r²SCAN+rVV10 predicts that the (10-11) face of Nb2PtAl3 in P63/mmc, hexagonal has a surface energy per unit area of 2.57 J/m2. r²SCAN+rVV10 gives the (10-17) face of LaCuO3 in R-3c, rhombohedral (remark: may be polar) a surface energy per unit area of 1.68 J/m2. DFT (r2SCAN) predicts that the (221) surface of CaY2Ge4O12 in P4/nbm has a surface energy per unit area of 1.22 J/m2. r²SCAN+rVV10 gives the (01-18) face of ZnInPSe in R3m, rhombohedral a surface energy per unit area of 0.70 J/m2. r²SCAN+rVV10 predicts that the (10-11) face of KScO2 in R-3m, rhombohedral has a surface energy per unit area of 1.05 J/m2. r²SCAN+rVV10 predicts that the (001) face of MgSbS2Cl in C2/m, monoclinic has a surface energy per unit area of 0.32 J/m2. DFT (r2SCAN) predicts that the (411) face of Ba3Cu4Sb4 in Immm, orthorhombic has a surface energy per unit area of 0.53 J/m2. DFT (r2SCAN) gives the (01-18) surface of ScTi3N4 in R-3m a surface energy per unit area of 1.47 J/m2. DFT (r2SCAN) predicts that the (011) face of Hg7Zn8SnS16 in P1, triclinic has a surface energy per unit area of 0.33 J/m2. DFT (r2SCAN) predicts that the (321) face of MnGa4 in Im-3m, cubic has a surface energy per unit area of 1.15 J/m2. DFT (r2SCAN) gives the (331) face of rock salt zinc monoxide in Fm-3m, cubic a surface energy per unit area of 1.38 J/m2. DFT (PBEsol) predicts that the (010) face of Ba2PdGe3 in Fmmm, orthorhombic has a surface energy per unit area of 0.87 J/m2. r²SCAN+rVV10 gives the (10-2) surface of Zn3In2Te6 in C2 a surface energy per unit area of 0.46 J/m2. DFT (r2SCAN) gives the (031) surface of ZrVMo in Imma a surface energy per unit area of 2.53 J/m2. DFT (r2SCAN) predicts that the (11-20) face of Ca3TeO6 (tricalcium tellurate) in R-3, rhombohedral has a surface energy per unit area of 1.16 J/m2. DFT (r2SCAN) gives the (111) surface of Ag2HgSnTeSe3 in Cm a surface energy per unit area of 0.30 J/m2.